| compound | space group | case | theory | remark | result |
|---|---|---|---|---|---|
| gaseous InHF⁺ | - | singlet, cation of: fluorohydridoindium | ωB97X-D3(BJ) | - | harmonic vibrational wavenumber (mode 1 of 4, in increasing order) 463 cm-1; harmonic vibrational wavenumber (mode 2 of 4, in increasing order) 468 cm-1; harmonic vibrational wavenumber (mode 3 of 4, in increasing order) 719 cm-1; harmonic vibrational wavenumber (mode 4 of 4, in increasing order) 2091 cm-1 |
| germanium | - | N substitutional, at the measured lattice, charge +1, Td symmetry, local vibrational mode: the only one, 3-fold degenerate | r2SCAN | - | harmonic frequency ω 387 cm-1; harmonic vibrational frequency (64-site supercell, single k-point) 396 cm-1; harmonic vibrational frequency with the defect's ¹⁴N replaced by ¹⁵N 375 cm-1 |
| low quartz (silica) | - | complex formed by an interstitial F atom and B replacing Si, charge -1, C1 symmetry, local vibrational mode: the highest of 4, mainly a stretch of O-B | r2SCAN | its lab check passed, but had no case like this | harmonic frequency ω 1368 cm-1; harmonic local-mode frequency with boron-10 substituted for the defect's boron-11 atom 1404 cm-1; ¹⁸O-labelled mode wavenumber in the harmonic approximation (label replacing one ¹⁶O at 1.36 Å from the B of the defect) 1344 cm-1 |
| monoclinic HfO2 | P21/c | Si on Hf's site next to interstitial O, charge -2, at a 3-fold site of O, C1 symmetry, local vibrational mode: the 2nd highest of 3 | r2SCAN | its lab check passed, but had no case like this | harmonic frequency ω 901 cm-1; harmonic LVM frequency ω with ³⁰Si instead of ²⁸Si as the defect Si atom 892 cm-1 |
| pristine Si(001)(2×1) | - | band of the symmetric Si-H stretch of SiH2 bonded to two Ge (one mode per cell) at the reacting site after the step SiH2(g) → SiH2* (at neighbouring atoms of two dimers in one row (bare Ge and bare Ge)), supercell cross-section 2.4 nm² | rev-vdW-DF2 | the product may have lower forms | harmonic frequency ω 2074 cm-1 |
| AlN(0001), with NH2 on three in four of the top Al atoms and NH3 on the rest | - | band of the antisymmetric deformation of NH3 bonded to Al (mixed with the scissor of NH2 bonded to Al; 7 modes per cell), 1.0 nm² cell | r2SCAN+rVV10 | the slab has an unscreened polarization field | intensity-weighted harmonic frequency ΣI_iω_i/ΣI_i 1648 cm-1; harmonic frequency with H replaced by D 1190 cm-1 |
| 4H-silicon carbide | - | interstitial N atom, 4H polytype, charge 0, Cs symmetry, local vibrational mode: the 3rd highest of 4 | HSE06 at r2SCAN's lattice | - | harmonic frequency ω 1049 cm-1 |
| (0001)-oriented β-Si3N4 with 6.0 NH2 and 6.0 NH surface species per nm² | - | band of the symmetric N-H stretch of hydrogen-bonded NH2 bonded to Si (the lower in wavenumber of 2 such; 2 modes per cell) at the reacting site after the step N-MoF5* + NH3 → N-MoF4(NH2)* + HF (earlier: MoF6 binds at N-H and loses F as HF; one surface proton had also moved), supercell cross-section 1.5 nm² | rev-vdW-DF2 | such values missed their lab check in r2SCAN+rVV10; the product may have lower forms | intensity-weighted harmonic frequency ΣI_iω_i/ΣI_i 3363 cm-1 |
| beta-Ga2O3 | C2/m | interstitial H next to interstitial H, charge 0, Cs symmetry, local vibrational mode: the 3rd highest of 4, mainly a rattling of the whole H2 molecule | HSE06 at r2SCAN's lattice | the structure may be metastable in r2SCAN | harmonic frequency ω 949 cm-1 |
| gaseous NClBr2⁻ | - | doublet, anion of: dibromochloroamine | ωB97X-D3(BJ) | - | harmonic vibrational wavenumber (mode 1 of 6, in increasing order) 68 cm-1; harmonic vibrational wavenumber (mode 2 of 6, in increasing order) 92 cm-1; harmonic vibrational wavenumber (mode 3 of 6, in increasing order) 192 cm-1; harmonic vibrational wavenumber (mode 4 of 6, in increasing order) 256 cm-1; harmonic vibrational wavenumber (mode 5 of 6, in increasing order) 582 cm-1; harmonic vibrational wavenumber (mode 6 of 6, in increasing order) 690 cm-1 |
| wurtzite GaN | P63mc | Si on Ga's site next to interstitial H, charge 0, Cs symmetry, local vibrational mode: the highest of 11, mainly a stretch of Si-H | PBEsol at r2SCAN's lattice | - | harmonic frequency ω 1701 cm-1 |
| hydroxylated (0001) surface of α-Al2O3 at a bridging OH coverage of 15.3 nm⁻² | - | gain peak (mostly the symmetric C-H stretch of CH3 bonded to O; the higher in wavenumber of 2 such) in the infrared difference spectrum (after less before, reacting groups only, field normal to the surface, 20 cm-1 line width) of the step O-H* + Hf(OMe)4 → O-Hf(OMe)3* + MeOH, supercell cross-section 1.4 nm² | r2SCAN+rVV10 | such values missed their lab check in r2SCAN+rVV10; the product may have lower forms | harmonic frequency ω 2946 cm-1 |